{"formula": "CrTiCl5", "sg": "Immm", "xc": "HSE06", "net spin moment [μB/atom]": 0.71}
{"formula": "Mo5Cr4Nb", "sg": "P4/mmm, No. 123", "xc": "GAM", "volume [Å³ per atom]": 14.3}
{"formula": "ZnAg2GeSe3Te", "sg": "Cm, No. 8", "xc": "r2SCAN", "ρ_calc [g cm⁻³]": 5.699, "average nearest-neighbor distance [Å]": 2.493, "a-axis lattice constant [Å]": 8.235, "lattice parameter b [Å]": 8.045, "c-axis lattice parameter [Å]": 7.521, "∠(a, c) of the conventional cell [°]": 122.9}
{"formula": "NbRb3O4", "sg": "I-42m, No. 121", "case": "(100) plane strained biaxially by +4.5%", "xc": "vdW-DF-C09", "remark": "doubtful", "hole eff. mass (directional harmonic avg.) [m_e]": 3.572}
{"formula": "Fe5PdPt6", "sg": "Immm", "xc": "EAM (force field)", "volume [Å³ per atom]": 13.2}
{"formula": "CdSiP2 chalcopyrite", "xc": "OFR2", "volume [Å³ per atom]": 21.0}
{"formula": "Sn2InNi9", "sg": "P4/mmm, No. 123", "xc": "MS-PBEl", "DOS near E_F (about ±0.4 eV) [states/eV per atom]": 0.680, "spin polarisation of the electronic states near the Fermi level [%]": -28.91, "highest spin moment of any atom [μB]": 0.359}
{"formula": "SnAlTi4C2", "sg": "P-6m2, No. 187", "xc": "PBEsol", "calculated band gap [eV]": 0.00}
{"formula": "1T-NbS2", "sg": "P-3m1, No. 164", "case": "uniaxial strain ε = -2.4% along [1-100]", "xc": "r²SCAN+D3(BJ)", "avg. transverse strain ε_T [%]": 0.482}
{"formula": "SnCuAg2", "sg": "P4/mmm, No. 123", "xc": "HSE06", "lowest ω_opt(Γ) (< 0 if imaginary) [cm-1]": 62.27}
{"formula": "WScMg2O6", "sg": "R3, No. 146", "case": "R3-ordered, unlike-pair fraction 75%", "xc": "RPA@r²SCAN", "energy relative to the R3 ordering with 100% unlike pairs [meV per atom]": 12.03}
{"formula": "SrCo3O4", "sg": "P4/mmm", "xc": "MACE-MPA-0 (machine-learned potential)", "shear modulus (VRH average) [GPa]": 35.63, "E_VRH [GPa]": 90.61, "elastic stiffness c11 [GPa]": 234.8, "elastic stiffness c12 [GPa]": 29.87, "elastic stiffness c13 [GPa]": 29.17, "elastic stiffness c33 [GPa]": 61.16}
{"formula": "BiPO4", "sg": "I4_1/a, No. 88", "xc": "r2SCAN", "ΔH_f [eV/atom]": -2.10, "experimental value": "BiPO4 (monoclinic, P21/c): formation enthalpy = -1173 kJ/mol"}
{"formula": "Cu7Fe", "sg": "I4/mmm, No. 139", "xc": "HSE06", "remark": "without LO-TO splitting", "highest-frequency Γ mode without LO–TO splitting [cm-1]": 238}
{"formula": "NbTi4C3N2", "sg": "R-3m, No. 166", "xc": "OFR2", "DOS near E_F (about ±0.2 eV) [states/eV per atom]": 0.300}
{"formula": "La2Ir4GeSn3", "sg": "P-4m2", "xc": "r2SCAN", "volume [Å³ per atom]": 21.3}